DFT results

EAM (force field) run on tetragonal FePt4Ni3 (P-4m2, tetragonal) finished: average volume per atom = 12.7 Å3/atom
LAK run on cubic Al4SbAs3 (P-43m, cubic) finished: average volume per atom = 25.2 Å3/atom